DFT results

[DFT-r2SCAN] PdTl2Cl3Br in Amm2, +1.6% [001] uniaxial strain, lateral dimensions fixed: E_strained − E_unstrained = 0.563 meV atom⁻¹, uniaxial stress (tension positive) = 0.349 GPa